DFT results

A Zn atom (bonded to 5 O; 3.77 Å from the defect) at interstitial H (charge +1; as a hydroxyl; nearest metals In at 2.6 Å, In at 2.7 Å, Ga at 3.0 Å, Ga at 3.0 Å and Zn at 3.4 Å) in amorphous-phase InGaZnO₄ was studied in DFT (r2SCAN) (remark: such values missed their lab check; a learned potential made the glass; the sign means little, as η is near 1), where its ⁶⁷Zn NMR quadrupolar coupling parameter C_Q equals 28.1 MHz and its quadrupolar asymmetry equals 0.92.